Computed values

| Crystal | System | Functional | Remark | Harmonic frequency [cm^-1] |
|---|---|---|---|---|
| hydroxylated (101) face of α-cristobalite SiO₂ with 4.9 OH nm⁻² present as single silanols | band of the torsion of OH bonded to Si (one mode per cell) at the reacting site after the step O-H* + SiMe3(OMe) → O-SiMe2(OMe)* + CH4, cell area 1.6 nm² | rev-vdW-DF2 | such values missed their lab check in r2SCAN+rVV10; the product may have lower forms; less sure, as it couples to atoms that were held | 625 |